BaAg23ZnNi7F48 [P-1] was studied in r2SCAN+U, where its density equals 6.09 g/cm3 and its signed distance to the hull of all other phases (positive above) equals 29 meV per atom.
orthorhombic K5(CN2)2(NH2) [Pccn] was studied in r2SCAN+rVV10, where its calculated energy gap equals 3.6 eV.
Within r2SCAN, cubic V4AlSiO8 [F-43m] is found to have a G-modulus of 101 GPa and a modulus of elasticity of 262 GPa.
triclinic Zn23GeMo8N32 [P1] (without spin polarization) was studied in r2SCANh, where its formation enthalpy equals -0.3 eV atom⁻¹.
Within HSE06, orthorhombic MnLaSi [Pnma] is found to have a formation enthalpy of -0.6 eV atom⁻¹.
orthorhombic Ni2H [Pbcn] was studied in r2SCAN, where its density equals 8.52 g/cm3, its signed distance to the hull of all other phases (positive above) equals 54 meV per atom, its crystal binding energy relative to isolated atoms equals 3.84 eV atom⁻¹ and its N(E_F) equals 1.26 per eV per atom.
Within HSE06, hexagonal V3Ca5O13 [P6_3/m] is found to have a calculated energy gap of 3.5 eV.
Within r2SCAN, the (01-15) surface of rhombohedral Hf2ScCaN4 [R-3m] is found to have a specific surface energy of 1.7 J/m^2.
Within HSE06, trigonal W3Co2PbBa6O18 [P-3m1] is found to have a calculated energy gap of 3.3 eV.
The (001) surface of orthorhombic LaAsS [Pnma] was studied in r2SCAN, where its specific surface energy equals 0.6 J/m^2.
tetragonal Au2MnV [P4mm] was studied in r2SCAN, where its maximum atomic magnetic moment μ_max equals 3.84 μ_B, its saturation magnetic polarisation J_s equals 0.19 T and its magnitude of the spin polarisation P at the Fermi energy equals 31 %.
monoclinic Al2Ga2NbZr [C2/m] was studied in r2SCAN, where its bulk modulus B equals 122 GPa.